First-principles data

Crystal & Space group & Case & Functional & Result \\
\hline
Sc1 Sn1 Sr1 & P4/nmm, No. 129 & (1 0 0)-oriented surface, 11.9 Å film & LDA & electronic density of states near the Fermi level (within about 0.2 eV) 1.471 states/eV per atom \\
calcium titanate-type MgAl$_2$O$_4$ & - & - & B1WC & calculated widest gap in the density of states around E$_F$ 6.874 eV; calculated gap between the highest occupied and lowest unoccupied levels 6.874 eV \\
Al3 W1 & C2/m, No. 12 & zirconium atom occupying a tungsten lattice site (Zr$_\text{W}$) (11-fold site), 12.5% Zr & r2SCAN & electronic density of states near the Fermi level (within about 0.4 eV) 0.264 states/eV per atom \\
Ba1 S1 Se1 & Cmcm, No. 63 & two-dimensional structure, 3 layers & HSEsol & conduction band minimum below the vacuum level 3.24 eV \\
As1 Ni5 Te2 & I4/mmm, No. 139 & - & PBEsol+DMFT & maximum PM-phase persistent d-shell moment 0.093 Bohr magnetons; largest instantaneous d-electron local moment 0.992 Bohr magnetons; m*/m$_{band}$ 1.384 \\
Pt1 Se1 Te1 & P2$_1$/m, No. 11 & (0 0 1)-oriented surface, 13.6 Å film & HSE06 & electron work function 5.03 eV \\
HfZr2NbTe8 & P-1 & neutral Te-on-Zr antisite, 24-atom cell & HSE06+D3(BJ) & electronic density of states near the Fermi level (within about 0.4 eV) 0.303 states/eV per atom \\
Hf3 S4 Se1 Te1 & Cm, No. 8 & bismuth atom occupying a selenium lattice site (Bi$_\text{Se}$), 1 in 4 & r²SCAN+D3(BJ) & lattice constant a 19.23 Å; unit cell dimension b 3.687 Å; cell length c 6.302 Å; average bond length at the dopant site (3 nearest neighbors) 3.021 Å; per-atom volume change ΔV/V$_0$ 0.827 % \\